* initially bare amorphous HfO2, then modified (added HCl: 0.8 per nm²), recoil ejection of Cl from the surface, kick along the outward normal to the Cl atom, which has 1 Cl-Hf bond to the surface and is outermost, 1.19 nm² cell at 0 K: r2SCAN molecular dynamics (remark: not checked against measurements; it probably comes clear as an ion, and the cost of making it neutral is counted; a learned potential made the glass) threshold recoil energy 6.07 eV, recoil threshold energy normalised by the frozen-atom removal energy 1.10